First-principles data

| Formula | Symmetry | Case | Method | Remark | Result |
|---|---|---|---|---|---|
| Al<sub>3</sub>Hf | No. 139 | Hf randomly substituted for Al, tetragonal D022, Al-site defect fraction 8%, equivalent to 6.2 in every 100 lattice sites | LDA on PBEsol geometries | - | DOS at E<sub>F</sub> 0.45 states/(eV atom) |
| an isolated pair of neutral He and Ni atoms | - | lowest electronic state found, relative to the separate atoms | scalar-relativistic LDA | not checked against measurements | interaction energy at a separation of 0.05 Å 11065.0 eV; interaction energy at a separation of 0.07 Å 6962.4 eV; interaction energy at a separation of 0.1 Å 4095.0 eV; interaction energy at a separation of 0.125 Å 2872.6 eV; interaction energy at a separation of 0.15 Å 2112.4 eV; interaction energy at a separation of 0.2 Å 1233.1 eV |
| sapphire (aluminum(III) oxide) | - | P<sub>O</sub>, total spin moment of 0 μB in the +5 charge state and 1 μB in the +4 charge state | hybrid DFT (HSE06) | it has rearranged away from the named sites; an unsure charge correction | configuration coordinate displacement ΔQ for the +5/+4 transition 1.60 amu^½ Å; largest single-atom relaxation between charge states +5 and +4 0.17 angstrom |
| reaction SnBrI(g) + e⁻ → SnBr(g) + I⁻(g) | - | - | B2GP-PLYP-D3(BJ)//ωB97X-D3(BJ) | not checked against measurements | E<sub>th</sub> (thermochemical, 0 K) -0.17 eV |
| Cu interstitial in a-HfO<sub>2</sub> | - | q = 0, ensemble mean over amorphous models, lowest-energy site in each | DD-PBE0 on r2SCAN geometries | not checked against measurements; a learned potential made the glass; charge or spin leaves the guest in some cells; the glass settled further in some cells | solution energy relative to an isolated Cu atom -0.69 eV |
| gaseous AlCl2(SMe) | - | name: dichloro(methanethiolato)aluminium | binary-encounter-Bethe (BEB) theory on Hartree-Fock orbitals with an ωB97M-V threshold | not checked against measurements | Maxwellian electron-impact ionization rate coefficient at T<sub>e</sub> = 2 eV 3.3e-16 m³/s; Maxwellian electron-impact ionization rate coefficient at T<sub>e</sub> = 3 eV 2.9e-15 m³/s; Maxwellian electron-impact ionization rate coefficient at T<sub>e</sub> = 5 eV 2e-14 m³/s; Maxwellian electron-impact ionization rate coefficient at T<sub>e</sub> = 10 eV 1.1e-13 m³/s |
| amorphous In-Ga-Zn oxide (In:Ga:Zn = 1:2:1) | - | O atom (bonded to 2 In and 1 Ga; 3.23 Å from the defect) at interstitial H (charge -1; as H on metal; nearest metals In at 1.8 Å, In at 2.6 Å, In at 3.2 Å, In at 3.4 Å and Ga at 3.4 Å) | HSE06 on r2SCAN geometries | such values missed their lab check; a learned potential made the glass; usually not the lowest form at this charge | oxygen-17 quadrupolar coupling C_Q 4.28 MHz |
| 2H-WSe2 | P63/mmc | N on Se's site next to interstitial H, 2H polytype, at the measured lattice, charge 0, atom: Se with 3 W at 2.52 to 2.54 Å, 3.2 Å from the defect | DFT (r2SCAN) | - | net Bader charge on Se in the ground state -0.56 e; change in Se Bader charge relative to the perfect crystal -0.01 e |
| F_O in amorphous In-Ga-Zn-O (In:Ga:Zn = 1:3:2) | - | charge -1, as a fluoride ion, with two electrons trapped near it, with F bonded to Ga at 1.94 Å, Zn at 2.10 Å | DFT (r2SCAN) | a learned potential made the glass; the ion has left its site, so it's more like an interstitial near a neutral vacancy | maximum harmonic wavenumber ν̃_max of the defect atoms, host held fixed 385 cm^-1; Bader charge on that F atom -0.81 e |
| the gas-phase dissociative ionization e⁻ + AlH2(OtBu) → AlH(OtBu) + H⁺ + 2 e⁻ | - | - | CCSD(T)//ωB97X-D3(BJ) | not checked against measurements | E<sub>th</sub> (thermochemical, 0 K) 17.20 eV |
| silicon dangling bond with two O back-bonds and one Si back-bond near the SiO<sub>2</sub>/Si(110) interface | - | 1.4 Å into the amorphous SiO2 from interface 1, total charge 0, reaction: Si• + H2 → Si-H + H | LC-ωPBE | one path at one site in one model; the released atom ends up bonded, not free; the same calculation in HSE06 missed its lab check | E<sub>IS</sub> − E(DB⁰) − E(H<sub>2</sub>, gas) 0.17 eV; apparent reaction barrier measured from the isolated neutral dangling bond and gaseous H<sub>2</sub> 0.95 eV; final-state energy, E<sub>FS</sub>, with the bare neutral dangling bond and H<sub>2</sub> in the gas phase as the energy zero 0.30 eV; ΔE of reaction, isolated reactants to isolated products 0.62 eV |
| amorphous oxide with a metal composition of In:Ga:Zn = 3:1:2 | - | Zn atom (neighbours O at 1.94, 2.01, 2.02 and 2.15 Å; nearest metal In at 3.02 Å; 2.1 Å from the defect) at an O vacancy (charge +1; the missing O was bonded to 1 In, 2 Ga and 1 Zn; nearest metals In at 1.8 Å, Ga at 2.1 Å, Zn at 2.1 Å, Ga at 2.2 Å and In at 3.8 Å) | DFT (r2SCAN) | not checked against measurements; a learned potential made the glass; it may ionize in a larger cell; the isotropic part lacks core polarization; this form is never the stable one in HSE06 | a<sub>iso</sub>(⁶⁷Zn) 14.7 MHz; smallest-magnitude ⁶⁷Zn A-tensor principal component 13.6 MHz; intermediate-magnitude principal component of the zinc-67 hyperfine interaction 14.1 MHz; ⁶⁷Zn hyperfine tensor eigenvalue of greatest magnitude 16.4 MHz |
| pair of neutral Li and Hg atoms in vacuum | - | lowest electronic state located, positive if the negative end points away from Hg | scalar-relativistic r2SCAN | - | permanent dipole moment (PDM) at R = 0.4 Å -1.36 D; permanent dipole moment (PDM) at R = 0.45 Å -1.29 D; permanent dipole moment (PDM) at R = 0.5 Å -1.27 D; permanent dipole moment (PDM) at R = 0.6 Å -1.54 D; permanent dipole moment (PDM) at R = 0.7 Å -2.35 D; permanent dipole moment (PDM) at R = 0.8 Å -3.45 D |
| PI<sub>2</sub>⁺ formation from gas-phase PI<sub>3</sub> (e⁻ + PI<sub>3</sub> → PI<sub>2</sub>⁺ + I + 2e⁻) | - | - | PBE0-D3(BJ)//ωB97X-D3(BJ) | not checked against measurements | E<sub>th</sub> (thermochemical, 0 K) 10.05 eV |
| surface vacancy on fcc Ir(111) | - | bulk-terminated surface | DFT (PBEsol) | not checked against measurements | formation energy with respect to the bulk 1.74 eV |
| amorphous In-Ga-Zn oxide (In:Ga:Zn = 3:1:1) | - | In atom (bonded to 6 O; 3.57 Å from the defect) at interstitial H (charge -1; as H on metal; nearest metals Ga at 1.6 Å, Ga at 2.1 Å, Ga at 3.1 Å, In at 3.2 Å and In at 3.2 Å) | LAK on r2SCAN geometries | such values missed their lab check, which had only other elements; a learned potential made the glass; usually not the lowest form at this charge | ¹¹⁵In NQCC (C_Q) -230 MHz |